Mg2Hg2ZnCd3S8 (space group Pm)
functional: PBEsol
remark: doubtful: it relaxed to a cell whose proportions differ from the given one's by over 8%
effective mass of electrons: 0.12 m₀

InSb3S2Te4 (space group P1), sheet, 2 layers
functional: r2SCAN+D3(BJ)
effective mass of electrons: 0.34 m₀

TeSO4 (space group Ima2)
functional: r²SCAN
effective mass of electrons: 0.64 m₀

ordered Zn0.75Cd0.25Se2 (space group R-3)
functional: LDA
remark: doubtful
effective mass of electrons: 0.28 m₀

CaSn2S5 (space group Pmmn)
functional: optB88-vdW
effective mass of electrons: 0.29 m₀

BaCuBiSe3 (space group P21/m)
functional: r2SCAN+SOC
effective mass of electrons: 0.34 m₀

YH2Cl (space group P6/mmm)
functional: r²SCAN
effective mass of electrons: 0.64 m₀

Ba4SbBr5 (space group C2/m)
functional: r2SCAN+SOC
effective mass of electrons: 0.78 m₀

CaMgSbI (space group R-3m)
functional: r2SCAN+D3(BJ)
effective mass of electrons: 0.38 m₀

Sn2PtSe6 (space group R-3), sheet, 1 layer thick
functional: LDA
effective mass of electrons: 0.58 m₀

Li4Sr4Bi3Sb (space group I4mm)
functional: r²SCAN
remark: doubtful
effective mass of electrons: 0.53 m₀

Mg2Zn3S4Se (space group Cm)
functional: PBEsol
effective mass of electrons: 0.19 m₀

wolframite-type MgWO4 (space group P2/c)
functional: r²SCAN
effective mass of electrons: 2.33 m₀

ordered In0.25Ga0.75Se (space group P2/m), sheet, 1 layer thick
functional: rVV10
effective mass of electrons: 0.15 m₀

Nb2Rh2InSb (space group I-42d)
functional: WC
remark: doubtful: the gap is so narrow that the bands may be inverted
effective mass of electrons: 0.18 m₀

PbCO3 (space group R32)
functional: PBEsol
remark: doubtful
effective mass of electrons: 0.90 m₀

Rb4Cd2PbSn (space group Amm2)
functional: HSE06
effective mass of electrons: 0.51 m₀

Ga3BP4 (space group Amm2)
functional: PBEsol
effective mass of electrons: 0.29 m₀

ordered Ga0.4Al0.6N (space group C2/m)
functional: r²SCAN
remark: doubtful
effective mass of electrons: 0.37 m₀

MgCd3Se4 (space group P-43m)
functional: r²SCAN
effective mass of electrons: 0.14 m₀

Rb2InBiBr5Cl (space group P1)
functional: HLE16
effective mass of electrons: 0.66 m₀

Ag4AlGaB2S8 (space group C2)
functional: HSE06
effective mass of electrons: 0.24 m₀

SrSbO3 (space group C2/m)
functional: PBEsol+D3
effective mass of electrons: 0.35 m₀

CsRbK2Na4Se4 (space group I4mm)
functional: HSE06
effective mass of electrons: 0.26 m₀